First-principles data

Na9SbP2 (Immm)
functional: PET-MAD-S 1.6 (machine-learned potential)
remark: doubtful: the cell and its end members may not have kept one structure
energy relative to the composition-weighted average of Na₃P and Na₃Sb in their Fm3̄m forms: 8.554 meV atom⁻¹